Q: What does PBEsol ΔSCF on r²SCAN+rVV10 geometries give for a surface Si atom (bonded to 3 Si, and to I of the adsorbate; 0.4 Å below the adsorbate-free surface's top heavy atom; one of 2 alike) beside intact adsorbed HfI4 on bare Si(100) p(2×2) surface with tilted dimers (surface coverage 0.85 nm⁻²) (remark: its lab check passed, but had no case like this)?
A: The BE(Si 2p3/2) relative to E_vac of the surface prior to adsorption (single-line experimental calibration) is 105.03 eV and the Si 2p3/2 CLS relative to the substrate component is 0.69 eV.